Computed values

DFT-PBEsol predicts that Cl substituting for Se (next to 1 Si and 1 Sn) in SnGe2SiSe8 in P2 (1 in 16) (remark: doubtful) has a calculated widest gap near the Fermi level of 0.511 eV.

PBEsol+U gives a (110)-oriented surface of silver copper fluoride (Ag2Cu3F8) in C2/m (d_slab = 15.3 Å) (remark: doubtful: it includes the strain energy of another functional's geometry) a surface energy of -0.15 J/m².

DFT-PBEsol predicts that HfN2SiZr3 in C2 has a volume of 16.0 Å³ per atom.

DFT-r2SCAN predicts that strontium palladium lithium arsenide (Sr2PdLiAs2) in Amm2 has a density of states within about 0.4 eV of the Fermi level of 0.469 states/eV per atom.

DFT-r2SCAN predicts that a neutral Fe vacancy defect (next to 6 Fe and 8 Ti) in Ti4Fe5Al intermetallic in P4/mmm (40-atom simulation cell, with respect to the elemental phases) has a formation energy of 2.08 eV.

MACE-MPA-0 (machine-learned potential) predicts that a neutral Mn vacancy in V3Mn2Co in P4/mmm (24-atom cell, from the pure elements) has a formation energy of 2.66 eV.

r2SCAN+SOC gives Mg4La2RhAg intermetallic in Amm2 a density of states within about 0.4 eV of the Fermi level of 0.568 states/eV per atom.

DFT-PBEsol predicts that a neutral Cd vacancy (site 1 of 3) in CdZnO2 in P3m1 (36-atom cell) (remark: doubtful: the moment doesn't fit the electron count, so bands are partly filled on this k-mesh) has a net spin moment of the cell of 1.746 μB and a largest spin moment on one atom of 0.323 μB.

DFT-HSE06 gives a slab cut parallel to the (100) plane of W5Mo4 intermetallic (~9 Å thick) a density of states within about 0.2 eV of the Fermi level of 0.805 states/eV per atom.

DFT-r2SCAN gives neutral interstitial N in titanium tungsten nitride (TiW3N4) in Imm2 (32 atoms/cell) a density of states within about 0.4 eV of the Fermi level of 0.336 states/eV per atom.

vdW-DF3-opt2 gives a slab cut parallel to the (111) plane of tantalum dihydride (thickness of about 10 Å, with substitution of the outermost H by O) a work function of 5.11 eV.

DFT-PBEsol predicts that LaNi4Zn2 intermetallic in I4/mmm has a bulk modulus of 131 GPa.

DFT-r2SCAN gives a (11-20)-oriented surface of Ir3Ni intermetallic in P-6m2 (d_slab = 5.4 Å) a work function of 4.92 eV.

DFT-r2SCAN gives a (110)-oriented surface of Fe2IrAl3 intermetallic in P4/mmm (d_slab = 4.1 Å) (remark: doubtful) a density of states within about 0.2 eV of the Fermi level of 0.446 states/eV per atom.

r2SCAN+SOC gives Rh8Ni intermetallic in I4/mmm a density of states within about 0.2 eV of the Fermi level of 1.507 states/eV per atom.

PBEsol+D3(BJ)-ATM gives a neutral C vacancy defect (site 3 of 5) in C7GeSi8 in Pmm2 (32-atom simulation cell, with respect to the elemental phases) (remark: doubtful) a formation energy of 1.95 eV.

DFT-HSE06 gives a (100)-oriented surface of barium hafnium selenide (Ba2HfSe4) in I4/mmm (d_slab = 10.2 Å) a calculated smallest direct gap of 2.213 eV.

BEEF-vdW gives a (11-20)-oriented surface of vanadium rhodium carbide (V2RhC) in R3m (d_slab = 4.3 Å) (remark: doubtful: it includes the strain energy of another functional's geometry) a surface energy of 2.80 J/m².

DFT-PBEsol predicts that N substituting for O in VOF2 in Pnn2 (1 in 8) has a calculated widest gap near the Fermi level of 1.542 eV and a calculated gap between filled and empty levels of 0.051 eV.

DFT-r2SCAN predicts that a (101)-oriented surface of strontium nickel silicide (SrNi2Si2) in I4/mmm (d_slab = 11.2 Å) has a work function of 4.40 eV.

r2SCAN+D3(BJ) gives Ge on the Sb site in As2BiSb in R3m (substitution level 1/7) a substitution energy of 0.11 eV.

DFT-PBEsol gives LaPdAuSn2 intermetallic in P21/m a formation energy of -0.78 eV per atom.

DFT (LDA) predicts that a (11-20)-oriented surface of UPt2Sn intermetallic in P63/mmc (d_slab = 10.3 Å) has a density of states within about 0.2 eV of the Fermi level of 2.036 states/eV per atom, a spin polarisation near the Fermi level of 53.64 % and a largest spin moment on one atom of 1.889 μB.

DFT-PBEsol gives a (001)-oriented surface of hafnium arsenide (HfAs) in Cmcm (d_slab = 4.4 Å) an electron affinity of 4.22 eV.